r2SCAN gives Hf3Os4Ga2 in I4/mmm an E_form of -0.60 eV atom⁻¹.
r2SCANh predicts that triclinic Sr8CuSn7O24 in P-1 has an E_form of -2.32 eV atom⁻¹.
r2SCAN+rVV10 predicts that triclinic C2SF6 in P-1 has an E_form of -1.15 eV atom⁻¹.
r2SCAN gives hexagonal MgCo3B2 in P6/mmm an E_form of -0.18 eV atom⁻¹.
r2SCAN predicts that Zr2SiPSe2 in P-4m2 has an E_form of -1.28 eV atom⁻¹.
r2SCAN gives tetragonal LaZr2Pt in P42/n an E_form of -0.49 eV atom⁻¹.
r2SCAN predicts that Ruddlesden-Popper Sr2TiO4 in I4/mmm has an E_form of -3.35 eV atom⁻¹. As measured, Sr2TiO4 (I4/mmm) has a formation enthalpy of -2309.2 kJ/mol, or -3.419 eV/atom (298 K).
HSE06 gives orthorhombic ZnO in Immm an E_form of -1.46 eV atom⁻¹. As measured, ZnO (zincite, P63mc) has a formation enthalpy of -348.3 kJ/mol (298 K).